First-principles data

r²SCAN run on ordered In0.5Al0.5Sb (space group #160), +1.5% biaxial strain parallel to (0001), zero out-of-plane strain finished: mean distance to the nearest neighbour = 2.738 Å, shortest distance from Sb to its first shell of neighbours = 2.684 Å, longest distance from Sb to its first shell of neighbours = 2.854 Å
r²SCAN run on Pd2 Si3 (space group #194), fixed Ni2Si3 cell finished: mean distance to the nearest neighbour = 2.295 Å, mean distance from the Pd site to its 8 nearest neighbours = 2.353 Å
r²SCAN run on BeCd2STe2 (space group P63mc), on the lattice of BeZn2STe2 finished: mean distance to the nearest neighbour = 2.363 Å, mean distance from the Cd site to its 4 nearest neighbours = 2.572 Å
r²SCAN run on Ag2 Be1 Ge1 S4 (space group #82), under +1.12% shear between [110] and [001] finished: mean distance to the nearest neighbour = 2.238 Å, shortest distance from S to its first shell of neighbours = 2.112 Å, longest distance from S to its first shell of neighbours = 2.568 Å
r²SCAN run on Mo1 O6 Rb1 Se1 (space group #149), +3% strain along the [11-20] axis, no transverse cell relaxation finished: mean distance to the nearest neighbour = 1.986 Å
r²SCAN run on Cd1 S4 Te2 Zn5 (space group #156), fixed MgZn5S4Te2 cell finished: mean distance to the nearest neighbour = 2.408 Å, mean distance from the Cd site to its 4 nearest neighbours = 2.732 Å
GGA-PBEsol run on GeN3Cl (space group P21/m), on the lattice of PbN3Cl finished: mean distance to the nearest neighbour = 1.636 Å, mean distance from the Ge site to its 9 nearest neighbours = 2.850 Å
GGA-PBEsol run on Al2 Nb1 Ti1 (space group #225), fixed TiNbRu2 cell finished: mean distance to the nearest neighbour = 2.679 Å, mean distance from the Al site to its 8 nearest neighbours = 2.679 Å